Simulation summary

Compound & Symmetry & Method & Result & observed \\
\hline
MgCu & No. 99 & PET-OMAD-S (machine-learned potential) & E_f -0.04 eV per atom & - \\
CsO & Immm & PET-MAD-S 1.6 (machine-learned potential) & lowest Γ-point phonon frequency excluding acoustic modes (imaginary reported as negative) 70.36 1/cm & - \\
InAlO3 & No. 221 & LDA & electronic density of states near the Fermi level (within about 0.2 eV) 0.287 states/eV per atom & - \\
lithium gallium nitride & No. 141 & GGA-PBEsol & density ρ 2.904 g/cc; average distance from each atom to its closest neighbor 1.905 Å; lattice parameter a 7.162 Å; unit-cell edge length c 10.57 Å; mean bond length between the Ga site and its 2 nearest neighbours 1.751 Å & Li3GaN2 (cubic, Ia-3): density 3.35 g/cm³ (experimental, not X-ray density) \\